Simulation summary

wurtzite AlN in No. 186, osmium substituting for aluminum, net spin moment: 2 μB for charge -1, 3 μB for charge -2 by HISS (remark: this method missed its lab check) → (2-/-) double acceptor level above the valence band 5.08 eV, (2-/-) double acceptor level below the conduction band 1.53 eV
AlGa3P4 in No. 215, cobalt at an interstitial site, alloy with an ordered atomic arrangement by r2SCAN with HSE06 band edges (remark: a lower state may be missing; less sure for a partly filled d or f shell) → (0/+) donor level above the valence band 1.52 eV, (0/+) donor level below the conduction band 0.77 eV, (-/0) acceptor level above the valence band 1.84 eV, (-/0) acceptor level below the conduction band 0.45 eV